[rev-vdW-DF2] Ti(CH₃)Cl adsorbate on the silicon-terminated (111) face of TiSi₂ in the C54 structure: smallest bond length between Ti of the adsorbate and Si of the surface = 2.57 angstrom, shortest Ti(adsorbate)–Ti(surface) bond length = 2.76 angstrom, smallest bond length between C of the adsorbate and Si of the surface = 2.02 angstrom, intramolecular Ti–C bond length of the adsorbed species = 2.43 angstrom, maximum C-H bond length within the adsorbate = 1.11 angstrom, intramolecular Ti–Cl bond length of the adsorbed species = 2.25 angstrom